Computed values

## MgSnO2 in P21/m, +0.5% uniaxial strain along [010]
MACE-MPA-0 (machine-learned potential) results
volume: 16.6 Å^3/atom

## HfSi3O8 in P2/m, No. 10
LDA (VWN) results
calculated smallest valence-to-conduction band gap at the same k-point: 1.603 eV